Crystal  Space group  Case  Theory  Remark  Result
tetragonal AuFe2Pd3  P4/mmm  (110) facet, 5.8 Å film  DFT (r2SCAN)  doubtful  average DOS within approximately ±0.2 eV of the Fermi level 0.616 states/eV per atom; spin polarization ratio near the Fermi energy -48.42 %
MoSi2-type AlAu2  -  (101) facet, 9.3 Å film  hybrid DFT (HSE06)  -  average DOS within approximately ±0.2 eV of the Fermi level 0.266 states/eV per atom
rhombohedral Ir2PdY4  R-3m  (10-11) facet, 12.3 Å film  r²SCAN+D3(BJ)-ATM  -  average DOS within approximately ±0.2 eV of the Fermi level 0.680 states/eV per atom
orthorhombic AgIrMoW  Pmm2  (010) facet, 11.2 Å film  hybrid DFT (HSE06)  -  average DOS within approximately ±0.2 eV of the Fermi level 0.647 states/eV per atom
NbV4Pt5  P4/mmm  (110) surface, 7.6 Å film  DFT (r2SCAN)  -  average DOS within approximately ±0.2 eV of the Fermi level 1.132 states/eV per atom
tetragonal CrO4Pd  I41md  (110) facet, 6.7 Å film  DFT-LDA  -  average DOS within approximately ±0.2 eV of the Fermi level 0.345 states/eV per atom; spin polarization ratio near the Fermi energy 31.93 %; max. atomic spin moment m_s 1.413 μB
hexagonal AlCCrTa  P63mc  (10-10) facet, 5.1 Å film  DFT (PBEsol)  -  average DOS within approximately ±0.2 eV of the Fermi level 0.777 states/eV per atom; max. atomic spin moment m_s 1.323 μB
cubic BaNiSb  P213  (110) facet, 9.7 Å film  MS0  -  average DOS within approximately ±0.2 eV of the Fermi level 0.531 states/eV per atom
tetragonal GaGe2Sb  I-42d  (110) facet, 6.3 Å film  DFT-LDA  doubtful  average DOS within approximately ±0.2 eV of the Fermi level 0.269 states/eV per atom
orthorhombic TiW3  Immm  (010) facet, 8.9 Å film  HSEsol  -  average DOS within approximately ±0.2 eV of the Fermi level 0.729 states/eV per atom
trigonal CaCu2Ge2Y  P-3m1  (11-20) facet, 8.4 Å film  r²SCAN+SOC  -  average DOS within approximately ±0.2 eV of the Fermi level 0.493 states/eV per atom
tetragonal InPt8  I4/mmm  (001) facet, 7.9 Å film  DFT (r2SCAN)  -  average DOS within approximately ±0.2 eV of the Fermi level 0.984 states/eV per atom
tetragonal AuMgSr2  P4/mmm  (110) facet, 16.1 Å film  DFT-LDA  -  average DOS within approximately ±0.2 eV of the Fermi level 0.788 states/eV per atom
orthorhombic Ga4LaSc2  Immm  (100) facet, 6.1 Å film  DFT (PBEsol)  -  average DOS within approximately ±0.2 eV of the Fermi level 0.951 states/eV per atom
tetragonal Ir2SnU2  P4/mbm  (100) facet, 3.8 Å film  DFT (PBEsol)  -  average DOS within approximately ±0.2 eV of the Fermi level 2.081 states/eV per atom; spin polarization ratio near the Fermi energy 55.65 %; max. atomic spin moment m_s 1.501 μB
tetragonal CaGe2PtSi  I4mm  (100) facet, 8.7 Å film  DFT (PBEsol)  doubtful  average DOS within approximately ±0.2 eV of the Fermi level 0.381 states/eV per atom
monoclinic CoHfNbSi2  C2/m  (010) facet, 5.7 Å film  hybrid DFT (HSE06)  -  average DOS within approximately ±0.2 eV of the Fermi level 0.519 states/eV per atom
tetragonal AuTi2  I4/mmm  (001) facet, 22.3 Å film  DFT (PBEsol)  -  average DOS within approximately ±0.2 eV of the Fermi level 1.038 states/eV per atom
rhombohedral AlZn4  R-3m  -  DFT (PBEsol)  -  average DOS within approximately ±0.2 eV of the Fermi level 0.286 states/eV per atom; elastic stiffness constant C11 84.62 GPa; elastic stiffness constant C12 78.18 GPa; elastic stiffness constant C13 88.41 GPa; elastic stiffness constant C33 98.80 GPa; elastic stiffness constant C44 34.44 GPa
monoclinic ReS3Se3W2  Cm  atomically thin sheet, 2 layers  MS-B86bl  -  average DOS within approximately ±0.2 eV of the Fermi level 0.497 states/eV per atom
monoclinic GeMnSe4  P2/m  atomically thin sheet, 2 layers  TASK  -  average DOS within approximately ±0.2 eV of the Fermi level 0.155 states/eV per atom; spin polarization ratio near the Fermi energy 43.80 %; max. atomic spin moment m_s 3.599 μB
Mg3RhCu2  P-3m1  -  DFT (r2SCAN)  -  average DOS within approximately ±0.2 eV of the Fermi level 0.373 states/eV per atom
tetragonal As4Nb5Pd4  I4/m  (110) facet, 22.2 Å film  vdW-DF2  -  average DOS within approximately ±0.2 eV of the Fermi level 0.478 states/eV per atom
CrGe2  Pnma  (001) surface, 16.3 Å film  DFT (PBEsol)  -  average DOS within approximately ±0.2 eV of the Fermi level 0.442 states/eV per atom; spin polarization ratio near the Fermi energy -1.93 %; max. atomic spin moment m_s 2.677 μB